Calculated properties

Task: estimate the r2SCAN result for Ru5NbTi4 (P4/mmm, tetragonal).
Answer: density of states within about 0.2 eV of the Fermi energy 0.369 states/eV per atom

Q: What does HSE12s give for the (10-10) surface of IrV3Zr2 (P6_3/mmc, hexagonal) (d_slab = 13.3 Å)?
A: The WF is 3.50 eV.

Task: estimate the PBEsol result for the (10-10) surface of Fe3CrSb4 (P-3m1, trigonal) (d_slab = 10.2 Å).
Answer: surface formation energy 1.36 J m⁻²

Q: What does r2SCAN give for N substituting for S in famatinite Cu3SbS4 (I-42m) (6.25% N)?
A: The unit cell dimension a is 5.314 Å, the length of lattice vector c is 10.65 Å, the ⟨d⟩ from the doped site to its 4 NNs is 1.974 Å and the lattice volume change on a per-atom basis is -2.939 %.

Q: What does HSE06 give for the (11-20) surface of Ge3SeTe2 (P3m1, trigonal) (d_slab = 10.2 Å) (remark: doubtful: it includes the strain energy of another functional's geometry)?
A: The surface formation energy is 0.30 J m⁻².

Q: What does r²SCAN+rVV10+SOC give for a neutral Ag interstitial in Ag2SnSiTe4 (Fmm2) (32-atom cell, from the pure elements) (remark: doubtful: it includes the strain energy of another functional's geometry)?
A: The defect formation energy is 1.02 eV.

Q: What does BEEF-vdW give for the (010) surface of Tl2Ag2USe4 (C2/m, monoclinic) (d_slab = 4.2 Å)?
A: The E_vac − E_CBM is 4.81 eV.

Task: estimate the HSE06 result for the (001) surface of Al5Ru6Nb (Immm, orthorhombic) (d_slab = 6.4 Å).
Answer: WF 4.65 eV

Q: What does PBEsol give for Mn at the Co position (next to 4 Sc and 4 Zr) in Co3ZrSc2 (P-3m1, trigonal) (sublattice concentration 1/18) (remark: doubtful)?
A: The density of states within about 0.4 eV of the Fermi energy is 0.645 states/eV per atom and the net spin magnetization integrated over the cell is 5.285 μB.

Task: estimate the r2SCAN result for In2PAs (P4/mmm).
Answer: unit cell dimension a 3.952 Å and length of lattice vector c 5.590 Å

Q: What does HSE06 give for PbCo2F6 (P-31m)?
A: The calculated largest gap near EF is 4.894 eV, the calculated ε(lowest unoccupied) − ε(highest occupied) is 4.894 eV and the maximum spin magnetic moment on a single atom is 2.778 μB.

Task: estimate the MS-B86bl result for Au2SnSb2 (R-3m).
Answer: density of states within about 0.2 eV of the Fermi energy 0.479 states/eV per atom